Computed values

formula, space group, theory, E_form [eV per atom], experiment
NaReO4, I41/a, DFT (r2SCAN), -1.98, formation enthalpy = -249.4 kcal/mol (298 K)
Ca-Rh-Cu compound CaRhCu, Imma, DFT (r2SCAN), -0.35, -
La-Cu-Ag compound La₂CuAg, Amm2, DFT (r2SCAN), -0.18, -
defect spinel Zn₂Ti₃O₈, -, r²SCAN+U, -2.83, -
barium aluminum vanadium fluoride Ba₂AlV₂F₁₁, P3₂, r²SCAN+U, -3.67, -
Ir-Pt-Au compound IrPt₂Au, P4/mmm, DFT (r2SCAN), 0.09, -
L21 Au₂TiIn, -, DFT (PBEsol), -0.33, -
cobalt zinc silicide Co₂ZnSi, P4/mmm, DFT (r2SCAN), -0.27, -
2H-PbI₂, -, r²SCAN+rVV10, -0.73, "formation enthalpy = -41.85 kcal/mol, or -0.6049 eV/atom (CdI2 type, 298 K)"
magnesium mercury selenide Mg₂HgSe₃, Cc, r²SCANh, -1.09, -
orthorhombic InS, -, r²SCAN+U+rVV10, -0.71, formation enthalpy = -133.9 kJ/mol (298 K)
TaRhSn, F-43m, DFT (r2SCAN), -0.52, -
AgCuCdSiTe₄, I-4, DFT (r2SCAN), -0.23, -
La-Mg-Al compound La₂MgAl₃, R-3m, DFT (r2SCAN), -0.45, -
Sr-Pd-Bi compound SrPd₃Bi₂, C2/m, r²SCAN+rVV10, -0.56, -
chromium titanium nitride CrTi₄N₅, I4/mmm, DFT (r2SCAN), -1.71, -
zirconium titanium nitride Zr₅TiN₆, C2/m, DFT (r2SCAN), -1.91, -
calcium aluminum oxide CaAl₂O₄, P2₁, DFT (r2SCAN), -3.31, "CaAl2O4 (monoclinic, P21/c): formation enthalpy = -2323 kJ/mol"
Lu₂CBi, P6₃/mmc, DFT (r2SCAN), -0.75, -
MnSeO₃, Pnma, r²SCAN+U, -1.44, "MnSeO3 (amorphous): formation enthalpy = -165.9 kcal/mol, or -1.439 eV/atom (298 K, solution calorimetry)"
cubic MgO₂, -, DFT (r2SCAN), -1.89, formation enthalpy = -148.9 kcal/mol (298 K)
cesium palladium sulfide Cs₂Pd₃S₄, Fmmm, hybrid DFT (HSE06), -0.92, -
cobalt gallium germanide Co₂GaGe, Fm-3m, DFT (r2SCAN), -0.06, -
lithium erbium copper bromide Li₂ErCuBr₆, C2, DFT (PBEsol), -1.39, -
pyrite-type CdO₂, -, DFT (r2SCAN), -0.67, -
Y₂AsTe, R-3m, DFT (r2SCAN), -1.76, -
Nd3BiO6, Ia-3, DFT (r2SCAN), -3.03, -
calcium iodide CaI₂, P-3m1, HSE06+D3, -1.82, "formation enthalpy = -1.843 eV/atom (single crystal, 298 K)"
Pd₂SbTe, P-6m2, DFT (r2SCAN), -0.40, -
Cu-Hf-Ga compound Cu₂HfGa, P6₃/mmc, DFT (PBEsol), -0.33, -
magnesium cadmium zinc selenide MgCd₂ZnSe₄, I-4, r²SCAN+rVV10, -0.93, -
Ga₃BN₄, Cm, DFT (r2SCAN), -0.56, -